Simulation summary

Compound	Space group	System	Functional	Remark	Surface energy [J/m²]
BaFe3PtSb12(10-11) slab	R-3	no spin	r2SCAN	may be polar	0.99
Ba6SrBi3F8(105) slab	P4mm	-	r2SCAN+rVV10	-	0.55
BiP(20-1) slab	C2/m	-	PBEsol	perhaps lowered by a distortion	0.25
FeCo4Ni2CuB4(111) slab	Pm	-	r2SCAN	-	2.60
Cu2Ta4O11(201) slab	C2	-	r2SCAN+U	-	1.16
MgHgSn2As4(121) slab	I-4	-	r2SCAN+rVV10	-	0.67
SbAsTe3(201) slab	C2/m	-	r2SCAN+rVV10	-	0.24
Ba4AgHgSnSb(11-20) slab	R3m	-	r2SCAN+rVV10	-	0.61
LiMgBi(310) slab	Cmmm	-	r2SCAN	-	0.13
RuOsIr4Zn2Ga4Ge4	Pnn2	(102) surface	r2SCAN	may be polar	1.77
TlBi3Te2I6(100) slab	Pc	-	r2SCAN+rVV10	-	0.10
BaPt5Si(111) slab	P4/mmm	-	PBEsol	perhaps lowered by a distortion	0.86
NaNbO2	P63/mmc	(0001) surface	r2SCAN+rVV10	-	1.32
Ag3Ge2Si3P6	I-43m	(211) surface	r2SCAN	may be polar	1.03
Ca2InS3	P-3m1	(10-11) surface	r2SCAN+rVV10	-	0.40
SmAcBe2O5(110) slab	P2_1/c	-	r2SCAN	-	1.26
Pd2Ga2Al(10-10) slab	P-3m1	-	r2SCAN	-	1.33
ordered ZnI2.5Cl0.5(10-2) slab	C2/c	-	r2SCAN	-	0.14
KMoF7	R3	(10-10) surface	r2SCAN+rVV10	-	0.24
Zr3Os4Al(11-20) slab	R-3m	-	r2SCAN	-	2.55
Ag3In8Ga(111) slab	C2	-	PBEsol	-	0.63
TiMoN2(10-10) slab	P6_3/mmc	-	r2SCAN	-	1.28
Zn(OH)2·H2O(10-11) slab	R3	-	r2SCAN	perhaps lowered by a distortion	0.29
LuTiTaO6	Pna21	(210) surface	r2SCAN	-	1.14